DFT results

According to ωB97M-V/SMD//B3LYP-D4, the reaction of the silicon oxynitride model cluster Si(OSiH3)2(NH2)-NHSiH3 with aqueous HF2⁻ to break the Si–N bond (3 further explicit waters, etchant at 1 mol/L, associative path) (remark: this method missed its lab check) has an Int3 adduct free energy vs. free reactants (25 °C) of 1.6 kJ/mol, a TS4 Gibbs energy ΔG referenced to the separate reactants at 25 °C (transfer of hydrogen) of 13.5 kJ/mol, a ΔG(separated reactants → adduct Int4) at 25 °C of 12.9 kJ/mol, a relative Gibbs energy of transition state 5 (Si–N scission, 25 °C, separated reactants = 0) of 14.0 kJ/mol and a ΔGPC relative to isolated reactants (T = 25 °C) of -52.4 kJ/mol. According to PBE0-D3(BJ)/SMD//B3LYP-D4, the breaking in water of the silicon–oxygen bond of Si(OH)F2-OSiH3, a cluster mimicking SiO2, by NH2OH binding through its own oxygen (3 further explicit waters, etchant at 1 mol/L, associative path) (remark: this method missed its lab check) has an Int3 adduct free energy vs. free reactants (25 °C) of 53.9 kJ/mol, a Gibbs free energy of the fourth transition state (Si-O bond cleavage) relative to the separated reactants at 25 °C of 56.3 kJ/mol and a ΔGPC relative to isolated reactants (T = 25 °C) of 10.8 kJ/mol. According to ωB97M-V/C-PCM//B3LYP-D4, the aqueous cleavage of the Si-N bond of Si(OSiH3)(NH2)2-NHSiH3 (a cluster model of silicon oxynitride) by H3PO4 (3 further explicit waters, etchant at 1 mol/L, associative path) (remark: this method missed its lab check) has an Int3 adduct free energy vs. free reactants (25 °C) of -34.5 kJ/mol, a TS4 Gibbs energy ΔG referenced to the separate reactants at 25 °C (transfer of hydrogen) of 9.2 kJ/mol, a ΔG(separated reactants → adduct Int4) at 25 °C of -41.8 kJ/mol, a relative Gibbs energy of transition state 5 (Si–N scission, 25 °C, separated reactants = 0) of -11.5 kJ/mol and a ΔGPC relative to isolated reactants (T = 25 °C) of -26.5 kJ/mol. According to r²SCAN-D4/SMD//B3LYP-D4, the aqueous cleavage of the Si-N bond of SiF3-NHSiH3 (a cluster model of silicon nitride) by H3PO4 (3 further explicit waters, etchant at 1 mol/L, associative path) (remark: this method missed its lab check) has an Int3 adduct free energy vs. free reactants (25 °C) of -38.3 kJ/mol, a Gibbs energy of the fourth transition state relative to the separated reactants (Si-N breaks and 3 H transfers, 25 °C) of 0.5 kJ/mol and a ΔGPC relative to isolated reactants (T = 25 °C) of -50.1 kJ/mol. At the r²SCAN-D4/SMD//B3LYP-D4 level, the aqueous cleavage of the Si-N bond of SiF3-NHSiH3 (a cluster model of silicon nitride) by water (helped by H2SO4) (3 further explicit waters, etchant at 1 mol/L, its parts already together, associative path) (remark: this method missed its lab check) shows an Int3 adduct free energy vs. free reactants (25 °C) of -32.3 kJ/mol, a ΔG(separated reactants → adduct Int4) at 25 °C of -16.2 kJ/mol, a Gibbs energy of the fifth transition state relative to the separated reactants (Si-O breaks and H transfer, 25 °C) of 6.4 kJ/mol, a Gibbs free energy of the fifth intermediate (adduct) relative to the separated reactants at 25 °C of -18.1 kJ/mol and a ΔGPC relative to isolated reactants (T = 25 °C) of -38.2 kJ/mol. At the ωB97M-V/C-PCM//B3LYP-D4 level, Si-N bond breaking by H2O (H3PO4-assisted, aqueous, Si3N4 cluster model Si(NHSiH3)3-NH2) (3 further explicit waters, etchant at 1 mol/L, associative path) (remark: this method missed its lab check) shows an Int3 adduct free energy vs. free reactants (25 °C) of 12.3 kJ/mol, a ΔG_TS4 relative to the sum of the isolated reactants (transfer of 2 H, T = 25 °C) of 13.2 kJ/mol, a ΔG(separated reactants → adduct Int4) at 25 °C of 1.3 kJ/mol, a relative Gibbs energy of transition state 5 (Si–O scission, 25 °C, separated reactants = 0) of 34.3 kJ/mol, a Gibbs free energy of the fifth intermediate (adduct) relative to the separated reactants at 25 °C of -1.9 kJ/mol and a free energy of the sixth transition state (Si-N bond breaking) relative to the isolated reactants at 25 °C of 3.8 kJ/mol. According to ωB97M-V/C-PCM//B3LYP-D4, the aqueous cleavage of the Zr-O bond of Zr(OH)3-OSi(OH)3 (a cluster model of a silicate of Zr) by H2O2 (keeping its O-O bond) (3 further explicit waters, etchant at 1 mol/L, a path on which the metal first binds the new group) (remark: this method missed its lab check; includes the metal's uptake of water; the metal may hold too few waters; forms with a further bridge, which can be much lower, were left out) has a free energy of intermediate 3 with respect to the isolated reactants at 25 °C (bond not yet cleaved, metal bearing a new group other than water) of -32.2 kJ/mol, a Gibbs free energy of the fourth transition state (Zr-O bond cleavage) relative to the separated reactants at 25 °C of -12.2 kJ/mol and a ΔGPC relative to isolated reactants (T = 25 °C) of -9.6 kJ/mol. At the ωB97M-V/C-PCM//B3LYP-D4 level, the Si-N bond-breaking reaction in wet etching of silicon nitride by aqueous H3PO4 plus H3O⁺ (cluster model Si(NH2)3-NHSiH3) (3 further explicit waters, etchant at 1 mol/L, its parts already together, associative path) (remark: this method missed its lab check) shows an Int3 adduct free energy vs. free reactants (25 °C) of -119.2 kJ/mol, a ΔG_TS4 relative to the sum of the isolated reactants (transfer of 2 H, T = 25 °C) of -120.8 kJ/mol, a ΔG(separated reactants → adduct Int4) at 25 °C of -140.1 kJ/mol, a G(TS5) − G(separated reactants) for H transfer at 25 °C of -127.7 kJ/mol, a Gibbs free energy of the fifth intermediate (adduct) relative to the separated reactants at 25 °C of -139.3 kJ/mol and a free energy of the sixth transition state (Si-N bond breaking) relative to the isolated reactants at 25 °C of -107.3 kJ/mol. According to r²SCAN-D4/SMD//B3LYP-D4, the Si-N bond-breaking reaction in wet etching of silicon nitride by aqueous HF plus H3O⁺ (cluster model Si(NH2)3-NHSiH3) (3 further explicit waters, etchant at 1 mol/L, its parts already together, associative path) (remark: this method missed its lab check) has an Int3 adduct free energy vs. free reactants (25 °C) of -159.7 kJ/mol, a ΔG(separated reactants → adduct Int4) at 25 °C of -119.9 kJ/mol, a G(TS5) − G(separated reactants) for H transfer at 25 °C of -116.4 kJ/mol, a Gibbs free energy of the fifth intermediate (adduct) relative to the separated reactants at 25 °C of -120.4 kJ/mol, a free energy of the sixth transition state (Si-N bond breaking) relative to the isolated reactants at 25 °C of -103.1 kJ/mol and a ΔGPC relative to isolated reactants (T = 25 °C) of -195.9 kJ/mol. According to LC-ωPBE-D3(BJ)/SMD//B3LYP-D4, the cleavage of the Ge–O bond by aqueous F⁻ in the GeCl2(OH)-OGeH3 cluster model of GeO2 (3 further explicit waters, etchant at 1 mol/L, associative path) (remark: this method missed its lab check) has an Int3 adduct free energy vs. free reactants (25 °C) of 16.3 kJ/mol, a Gibbs free energy of the fourth transition state (Ge-O bond cleavage) relative to the separated reactants at 25 °C of 29.9 kJ/mol and a ΔGPC relative to isolated reactants (T = 25 °C) of 9.1 kJ/mol. At the ωB97M-V/C-PCM//B3LYP-D4 level, Si-N bond breaking by H2O (H3PO4-assisted, aqueous, Si3N4 cluster model Si(NHSiH3)2(NH2)-NH2) (3 further explicit waters, etchant at 1 mol/L, associative path) (remark: this method missed its lab check) shows an Int3 adduct free energy vs. free reactants (25 °C) of -5.9 kJ/mol, a TS4 Gibbs energy ΔG referenced to the separate reactants at 25 °C (transfer of hydrogen) of -7.6 kJ/mol, a ΔG(separated reactants → adduct Int4) at 25 °C of -27.1 kJ/mol, a relative Gibbs energy of transition state 5 (Si–O scission, 25 °C, separated reactants = 0) of 15.3 kJ/mol, a Gibbs free energy of the fifth intermediate (adduct) relative to the separated reactants at 25 °C of -24.5 kJ/mol and a free energy of the sixth transition state (Si-N bond breaking) relative to the isolated reactants at 25 °C of -9.4 kJ/mol. At the ωB97M-V/C-PCM//B3LYP-D4 level, Zr–O bond cleavage in Zr(OH)3-OZr(OH)3 (a cluster model of ZrO2) by H2O2 in aqueous solution with the reagent's O–O bond left intact (3 further explicit waters, etchant at 1 mol/L, a path on which the metal first binds the new group) (remark: this method missed its lab check; includes the metal's uptake of water; the metal may hold too few waters; forms with a further bridge, which can be much lower, were left out) shows a free energy of intermediate 3 with respect to the isolated reactants at 25 °C (bond not yet cleaved, metal bearing a new group other than water) of -132.7 kJ/mol, a Gibbs free energy of the fourth transition state (Zr-O bond cleavage) relative to the separated reactants at 25 °C of -54.6 kJ/mol and a ΔGPC relative to isolated reactants (T = 25 °C) of -109.8 kJ/mol. According to ωB97M-V/SMD//B3LYP-D4, the aqueous cleavage of the Si-N bond of Si(NH2)3-NHSi(OH)3 (a cluster model of silicon nitride) by HF (3 further explicit waters, etchant at 1 mol/L, associative path) (remark: this method missed its lab check) has an Int3 adduct free energy vs. free reactants (25 °C) of -17.2 kJ/mol, a Gibbs free energy of the fourth transition state (Si-N bond cleavage) relative to the separated reactants at 25 °C of -14.5 kJ/mol and a ΔGPC relative to isolated reactants (T = 25 °C) of -92.3 kJ/mol. At the r²SCAN-D4/SMD//B3LYP-D4 level, the aqueous cleavage of the Si-N bond of Si(NH2)3-N(SiH3)2 (a cluster model of silicon nitride) by acetic acid (3 further explicit waters, etchant at 1 mol/L, associative path) (remark: this method missed its lab check) shows an Int3 adduct free energy vs. free reactants (25 °C) of -20.9 kJ/mol, a Gibbs free energy of the fourth transition state (Si-N bond cleavage) relative to the separated reactants at 25 °C of 49.8 kJ/mol and a ΔGPC relative to isolated reactants (T = 25 °C) of -49.2 kJ/mol. At the ωB97M-V/C-PCM//B3LYP-D4 level, the aqueous reaction of water with the SiO2 model cluster Si(OH)F2-OSi(OH)3 that breaks the Si–O bond (3 further explicit waters, in pure water, associative path) (remark: this method missed its lab check) shows an Int3 adduct free energy vs. free reactants (25 °C) of 31.4 kJ/mol, a Gibbs free energy of the fourth transition state (Si-O bond cleavage) relative to the separated reactants at 25 °C of 34.7 kJ/mol and a ΔGPC relative to isolated reactants (T = 25 °C) of 14.3 kJ/mol. According to ωB97M-V/C-PCM//B3LYP-D4, H3PO4-mediated Si–N bond cleavage in the Si(NH2)2F-NHSiH3 cluster model of SiN_x in water (6 further explicit waters, etchant at 1 mol/L, associative path) (remark: this method missed its lab check) has an Int3 adduct free energy vs. free reactants (25 °C) of -46.3 kJ/mol, a TS4 Gibbs energy ΔG referenced to the separate reactants at 25 °C (transfer of hydrogen) of -48.0 kJ/mol, a ΔG(separated reactants → adduct Int4) at 25 °C of -56.3 kJ/mol, a Gibbs free energy of the fifth intermediate (adduct) relative to the separated reactants at 25 °C of -107.2 kJ/mol, a free energy of the sixth transition state (Si-N bond breaking) relative to the isolated reactants at 25 °C of -77.5 kJ/mol and a ΔGPC relative to isolated reactants (T = 25 °C) of -89.9 kJ/mol. According to ωB97M-V/C-PCM//B3LYP-D4, the Si-N bond-breaking reaction in wet etching of silicon nitride by aqueous HF plus H3O⁺ (cluster model Si(NH2)3-NHSi(NH2)3) (3 further explicit waters, etchant at 1 mol/L, its parts already together, associative path) (remark: this method missed its lab check) has an Int3 adduct free energy vs. free reactants (25 °C) of -106.2 kJ/mol, a TS4 Gibbs energy ΔG referenced to the separate reactants at 25 °C (transfer of hydrogen) of -100.1 kJ/mol, a ΔG(separated reactants → adduct Int4) at 25 °C of -131.2 kJ/mol, a G(TS5) − G(separated reactants) for H transfer at 25 °C of -125.5 kJ/mol, a Gibbs free energy of the fifth intermediate (adduct) relative to the separated reactants at 25 °C of -173.0 kJ/mol and a Gibbs free energy of intermediate 6 (adduct) relative to the separated reactants at 25 °C of -124.0 kJ/mol. According to PBE0-D3(BJ)/SMD//B3LYP-D4, aqueous Si–O hydrolysis (cluster: Si(OSiH3)2(OCH3)-OSiH3, model for: SiO2, reagent: H2O, assisting species: H3PO4) (3 further explicit waters, etchant at 1 mol/L, associative path) (remark: this method missed its lab check) has an Int3 adduct free energy vs. free reactants (25 °C) of 67.3 kJ/mol, a Gibbs energy of the fourth transition state relative to the separated reactants (Si-O breaks and 3 H transfers, 25 °C) of 100.8 kJ/mol and a ΔGPC relative to isolated reactants (T = 25 °C) of 33.1 kJ/mol. According to ωB97M-V/SMD//B3LYP-D4, the aqueous cleavage of the Si-N bond of SiF2-NH in the ring SiF2NH(SiH2NH)2 (a cluster model of silicon nitride) by F⁻ (3 further explicit waters, etchant at 1 mol/L, associative path) (remark: this method missed its lab check) has an Int3 adduct free energy vs. free reactants (25 °C) of -0.3 kJ/mol, a Gibbs free energy of the fourth transition state (Si-N bond cleavage) relative to the separated reactants at 25 °C of 3.0 kJ/mol and a ΔGPC relative to isolated reactants (T = 25 °C) of -44.1 kJ/mol. At the PBE0-D3(BJ)/SMD//B3LYP-D4 level, the aqueous cleavage of the Si-N bond of SiF3-N(SiH3)2 (a cluster model of silicon nitride) by HF with H3PO4 (3 further explicit waters, etchant at 1 mol/L, its parts already together, associative path) (remark: this method missed its lab check) shows an Int3 adduct free energy vs. free reactants (25 °C) of -10.6 kJ/mol, a Gibbs free energy of the fourth transition state (Si-N bond cleavage) relative to the separated reactants at 25 °C of -0.9 kJ/mol and a ΔGPC relative to isolated reactants (T = 25 °C) of -30.6 kJ/mol. At the r²SCAN-D4/SMD//B3LYP-D4 level, the aqueous cleavage of the Ge-N bond of Ge(OH)3-NH2 (a cluster model of the oxidised surface of a nitride of Ge) by H2O2 (keeping its O-O bond) (3 further explicit waters, etchant at 1 mol/L, associative path) (remark: this method missed its lab check) shows an Int3 adduct free energy vs. free reactants (25 °C) of -7.1 kJ/mol, a Gibbs free energy of the fourth transition state (Ge-O bond cleavage) relative to the separated reactants at 25 °C of 2.8 kJ/mol, a ΔG(separated reactants → adduct Int4) at 25 °C of -34.2 kJ/mol, a relative Gibbs energy of transition state 5 (Ge–N scission, 25 °C, separated reactants = 0) of 8.9 kJ/mol and a ΔGPC relative to isolated reactants (T = 25 °C) of -25.0 kJ/mol. At the PBE0-D3(BJ)/SMD//B3LYP-D4 level, the aqueous cleavage of the Ti-O bond of TiF3-OTi(OH)3 (a cluster model of TiO2) by HF2⁻ (3 further explicit waters, etchant at 1 mol/L, a path on which the metal first binds the new group) (remark: this method missed its lab check; includes the metal's uptake of water; the metal may hold too few waters; forms with a further bridge, which can be much lower, were left out) shows a free energy of intermediate 3 with respect to the isolated reactants at 25 °C (bond not yet cleaved, metal bearing a new group other than water) of -61.3 kJ/mol, a Gibbs free energy of the fourth transition state (Ti-O bond cleavage) relative to the separated reactants at 25 °C of -25.5 kJ/mol and a ΔGPC relative to isolated reactants (T = 25 °C) of -58.9 kJ/mol. According to ωB97M-V/SMD//B3LYP-D4, the ethylenediamine-assisted Si–O hydrolysis step in the aqueous etching of SiO2 (modeled by the SiF3-OSi(OH)3 cluster) (3 further explicit waters, etchant at 1 mol/L, associative path) (remark: this method missed its lab check) has an Int3 adduct free energy vs. free reactants (25 °C) of -58.8 kJ/mol, a TS4 free energy referenced to the infinitely separated reactants (Si–O bond rupture and H transfer, 25 °C) of -26.6 kJ/mol and a ΔGPC relative to isolated reactants (T = 25 °C) of -52.0 kJ/mol. At the PBE0-D3(BJ)/SMD//B3LYP-D4 level, the aqueous cleavage of the Si-N bond of SiF3-N(SiH3)2 (a cluster model of silicon nitride) by HCl (3 further explicit waters, etchant at 1 mol/L, its parts already together, associative path) (remark: this method missed its lab check) shows an Int3 adduct free energy vs. free reactants (25 °C) of 18.2 kJ/mol, a Gibbs energy of the fourth transition state relative to the separated reactants (Si-Cl forms and H transfer, 25 °C) of 57.7 kJ/mol, a ΔG(separated reactants → adduct Int4) at 25 °C of 42.2 kJ/mol, a relative Gibbs energy of transition state 5 (Si–N scission, 25 °C, separated reactants = 0) of 52.2 kJ/mol and a ΔGPC relative to isolated reactants (T = 25 °C) of 11.3 kJ/mol.